* amorphous In-Ga-Zn oxide (In:Ga:Zn = 10:1:1), O atom (bonded to 3 In at 2.04 to 2.10 Å) (the higher in coupling of 2 such), defect-free, quenched sample 4: r2SCAN meta-GGA (remark: such values missed their lab check; a learned potential made the glass) oxygen-17 quadrupolar coupling C_Q 6.56 MHz, quadrupolar asymmetry 0.41
* short-circuited WN(0001)/Pca2_1-Hf$_{0.5}$Zr$_{0.5}$O$_2$(111)/WN(0001) heterostructure with each electrode terminated by its N plane, t$_{FE}$ = 6 cation layers, ordered alloy, WN (NiAs type) strained to match the FE, single domain, abrupt electrode/FE interfaces, P = 0 for cubic fluorite: PBEsol on r2SCAN+rVV10 geometries (remark: not checked against measurements; an electrode reconstructed) out-of-plane electric field E$_z$ inside the film (negative if antiparallel to P) 3.7 MV/cm
* amorphous phase of In-Ga-Zn-O with 2:1:2 cation stoichiometry, O atom (bonded to 3 In and 1 Zn; 3.01 Å from the defect) at interstitial H (charge +1; as a hydroxyl; nearest metals In at 2.6 Å, Zn at 2.7 Å, In at 2.7 Å, In at 2.7 Å and In at 2.8 Å): LAK on r2SCAN geometries (remark: such values missed their lab check; a learned potential made the glass) oxygen-17 quadrupolar coupling C_Q -2.13 MHz
* m-ZrO$_2$, Cl on the O site adjacent to interstitial H, charge 0, on the O site with 3 Zr at 2.05 to 2.16 Å, atom: Cl with 5 Zr at 2.44 to 3.19 Å and 9 O at 2.56 to 3.02 Å, part of the defect: HSE06 ΔSCF on r2SCAN geometries (remark: such values missed their lab check, which had only other elements) Cl 2p XPS chemical shift vs. Cl on the O site (q = +1) -0.38 eV